polar orthorhombic (Pca21) HfO2 with La on 6.25% of the cation sites and Nb on 6.25% of the cation sites, single-domain (001) epitaxial film at +2% in-plane biaxial strain, single Hf28La2Nb2O64 SQS, 1 ∥ long axis, 3 ∥ polarization defined relative to the fluorite phase by DFT-LDA (remark: not checked against measurements) -> elastic constant C44 86 GPa, elastic constant C55 75 GPa, elastic constant C66 109 GPa
polar orthorhombic (Pca21) ZrO2 with Nb on 12.5% of the cation sites and compensating vacancies on 3.12% of the cation sites, stress-free, one quasi-random Zr27Nb4O64 cell, single domain, axis 1 the long one and 3 along the polarization as counted from fluorite by HSE06 hybrid DFT (remark: not checked against measurements) -> elastic constant C44 75 GPa, elastic constant C55 65 GPa, elastic constant C66 106 GPa
polar orthorhombic (Pca21) HfO2 with Sn on 6.25% of the cation sites, single-domain (001) epitaxial film at -2% in-plane biaxial strain, single Hf30Sn2O64 SQS, 1 ∥ long axis, 3 ∥ polarization defined relative to the fluorite phase by r2SCAN+rVV10 (remark: not checked against measurements) -> elastic constant C44 104 GPa, elastic constant C55 108 GPa, elastic constant C66 159 GPa
polar orthorhombic (Pca21) Hf0.5Zr0.5O2 with Ce on 6.25% of the cation sites, single-domain (001) epitaxial film at 0% in-plane biaxial strain, single Hf15Zr15Ce2O64 SQS, 1 ∥ long axis, 3 ∥ polarization defined relative to the fluorite phase by DFT (PBEsol) (remark: not checked against measurements) -> elastic constant C44 83 GPa, elastic constant C55 83 GPa, elastic constant C66 119 GPa
Pca2₁ Hf0.75Zr0.25O2 with 6.25% Sc on cation sites, compensated by vacancies on 1.56% of O sites, σ = 0, Hf23Zr7Sc2O63 SQS (one configuration), monodomain, direction 1 = longest axis, direction 3 = +P defined from the fluorite structure by DFT-LDA (remark: not checked against measurements) -> elastic constant C44 87 GPa, elastic constant C55 92 GPa, elastic constant C66 128 GPa
polar orthorhombic (Pca21) ZrO2 with In on 6.25% of the cation sites and compensating vacancies on 1.56% of the O sites, (111) film at +2% biaxial strain, one quasi-random Zr30In2O63 cell, single domain, axis 1 the long one and 3 along the polarization as counted from fluorite by DFT (PBEsol) (remark: not checked against measurements) -> elastic constant C44 70 GPa, elastic constant C55 53 GPa, elastic constant C66 89 GPa
Pca2₁ Hf0.5Zr0.5O2 with 3.12% Mn on cation sites, compensated by vacancies on 1.56% of O sites, σ = 0, Zr16Hf15MnO63 SQS (one configuration), monodomain, direction 1 = longest axis, direction 3 = +P defined from the fluorite structure by r2SCAN+rVV10 (remark: not checked against measurements) -> elastic constant C44 86 GPa, elastic constant C55 86 GPa, elastic constant C66 122 GPa
Pca2₁ ZrO2 with 6.25% La on cation sites, compensated by vacancies on 1.56% of O sites, single-domain (001) epitaxial film at +1% in-plane biaxial strain, single Zr30La2O63 SQS, 1 ∥ long axis, 3 ∥ polarization defined relative to the fluorite phase by r2SCAN meta-GGA (remark: not checked against measurements) -> elastic constant C44 77 GPa, elastic constant C55 60 GPa, elastic constant C66 90 GPa
Pca2₁ HfO2 with 18.8% Yb on cation sites, compensated by vacancies on 4.69% of O sites, σ = 0, Hf26Yb6O61 SQS (one configuration), monodomain, direction 1 = longest axis, direction 3 = +P defined from the fluorite structure by HSE06 hybrid DFT (remark: not checked against measurements; the polar phase is strongly distorted; a more distorted form of the stress-free polar phase is lower) -> elastic constant C44 66 GPa, elastic constant C55 57 GPa, elastic constant C66 86 GPa
Pca2₁ Hf0.5Zr0.5O2 with 12.5% Gd on cation sites, compensated by vacancies on 3.12% of O sites, single-domain (111) epitaxial film at 0% in-plane biaxial strain, single Hf14Zr14Gd4O62 SQS, 1 ∥ long axis, 3 ∥ polarization defined relative to the fluorite phase by r2SCAN+rVV10 (remark: not checked against measurements) -> elastic constant C44 74 GPa, elastic constant C55 62 GPa, elastic constant C66 98 GPa
Pca2₁ ZrO2 with 3.12% Ba on cation sites, compensated by vacancies on 1.56% of O sites, single-domain (111) epitaxial film at +3% in-plane biaxial strain, single Zr31BaO63 SQS, 1 ∥ long axis, 3 ∥ polarization defined relative to the fluorite phase by r2SCAN+rVV10 (remark: not checked against measurements) -> elastic constant C44 69 GPa, elastic constant C55 40 GPa, elastic constant C66 76 GPa
polar orthorhombic (Pca21) HfO2 with Mg on 3.12% of the cation sites and compensating vacancies on 1.56% of the O sites, (111) film at -1% biaxial strain, one quasi-random Hf31MgO63 cell, single domain, axis 1 the long one and 3 along the polarization as counted from fluorite by DFT (PBEsol) (remark: not checked against measurements) -> elastic constant C44 87 GPa, elastic constant C55 88 GPa, elastic constant C66 126 GPa
silicon-doped Pca2_1 HfO2 (6.25% of cation sites) with the dopants filling neighbouring cation planes perpendicular to the polar c axis successively, zero stress, Hf30Si2O64 supercell, single domain, axis 1 ∥ long axis, axis 3 ∥ P (fluorite reference) by DFT (PBEsol) (remark: not checked against measurements) -> elastic constant C44 80 GPa, elastic constant C55 55 GPa, elastic constant C66 103 GPa
Ce-doped Pca21 HfO2, 12.5% of cation sites, with (010)-layered dopants occupying adjacent cation planes in sequence, zero stress, Hf28Ce4O64 supercell, single domain, axis 1 ∥ long axis, axis 3 ∥ P (fluorite reference) by DFT-LDA (remark: not checked against measurements) -> elastic constant C44 87 GPa, elastic constant C55 91 GPa, elastic constant C66 124 GPa
polar orthorhombic (Pca21) Hf0.5Zr0.5O2 with Ga on 12.5% of the cation sites and Ta on 12.5% of the cation sites, σ = 0, Hf12Zr12Ga4Ta4O64 SQS (one configuration), monodomain, direction 1 = longest axis, direction 3 = +P defined from the fluorite structure by r2SCAN+rVV10 (remark: not checked against measurements) -> elastic constant C44 76 GPa, elastic constant C55 67 GPa, elastic constant C66 104 GPa
Ce-doped Pca21 ZrO2, 12.5% of cation sites, with (010)-layered dopants occupying adjacent cation planes in sequence, zero stress, Zr28Ce4O64 supercell, single domain, axis 1 ∥ long axis, axis 3 ∥ P (fluorite reference) by DFT-LDA (remark: not checked against measurements) -> elastic constant C44 78 GPa, elastic constant C55 81 GPa, elastic constant C66 111 GPa
Pca2₁ ZrO2 with 6.25% Lu on cation sites, compensated by vacancies on 1.56% of O sites, single-domain (111) epitaxial film at +2% in-plane biaxial strain, single Zr30Lu2O63 SQS, 1 ∥ long axis, 3 ∥ polarization defined relative to the fluorite phase by r2SCAN+rVV10 (remark: not checked against measurements) -> elastic constant C44 73 GPa, elastic constant C55 53 GPa, elastic constant C66 91 GPa
polar orthorhombic (Pca21) ZrO2 with Mg on 3.12% of the cation sites and Mo on 3.12% of the cation sites, stress-free, one quasi-random Zr30MgMoO64 cell, single domain, axis 1 the long one and 3 along the polarization as counted from fluorite by r2SCAN meta-GGA (remark: not checked against measurements) -> elastic constant C44 81 GPa, elastic constant C55 72 GPa, elastic constant C66 110 GPa
Pca2₁ Hf0.5Zr0.5O2 with 18.8% Sb on cation sites, compensated by vacancies on 4.69% of O sites, σ = 0, Hf13Zr13Sb6O61 SQS (one configuration), monodomain, direction 1 = longest axis, direction 3 = +P defined from the fluorite structure by r2SCAN+rVV10 (remark: not checked against measurements) -> elastic constant C44 78 GPa, elastic constant C55 60 GPa, elastic constant C66 96 GPa
polar orthorhombic (Pca21) Hf0.5Zr0.5O2 with Al on 6.25% of the cation sites and compensating vacancies on 1.56% of the O sites, (001) film at -3% biaxial strain, one quasi-random Hf15Zr15Al2O63 cell, single domain, axis 1 the long one and 3 along the polarization as counted from fluorite by DFT (PBEsol) (remark: not checked against measurements) -> elastic constant C44 74 GPa, elastic constant C55 80 GPa, elastic constant C66 127 GPa
Pca2₁ HfO2 with 3.12% Sr on cation sites, compensated by vacancies on 1.56% of O sites, single-domain (001) epitaxial film at -3% in-plane biaxial strain, single Hf31SrO63 SQS, 1 ∥ long axis, 3 ∥ polarization defined relative to the fluorite phase by r2SCAN+rVV10 (remark: not checked against measurements) -> elastic constant C44 101 GPa, elastic constant C55 106 GPa, elastic constant C66 150 GPa
polar orthorhombic (Pca21) HfO2 with La on 12.5% of the cation sites and W on 6.25% of the cation sites, σ = 0, Hf26La4W2O64 SQS (one configuration), monodomain, direction 1 = longest axis, direction 3 = +P defined from the fluorite structure by DFT-LDA (remark: not checked against measurements) -> elastic constant C44 78 GPa, elastic constant C55 71 GPa, elastic constant C66 104 GPa
Y-doped polar orthorhombic (Pca2_1) Hf0.5Zr0.5O2 with Y on 6.25% of cation sites, compensating vacancies on 1.56% and uncompensated vacancies on 3.12% of the O sites, σ = 0, Hf15Zr15Y2O61 SQS (one configuration), monodomain, direction 1 = longest axis, direction 3 = +P defined from the fluorite structure by r2SCAN meta-GGA (remark: not checked against measurements) -> elastic constant C44 82 GPa, elastic constant C55 73 GPa, elastic constant C66 109 GPa
Pca2₁ ZrO2 with 9.38% Mn on cation sites, compensated by vacancies on 4.69% of O sites, σ = 0, Zr29Mn3O61 SQS (one configuration), monodomain, direction 1 = longest axis, direction 3 = +P defined from the fluorite structure by DFT-LDA (remark: not checked against measurements; a more distorted form of the stress-free polar phase is lower) -> elastic constant C44 56 GPa, elastic constant C55 68 GPa, elastic constant C66 82 GPa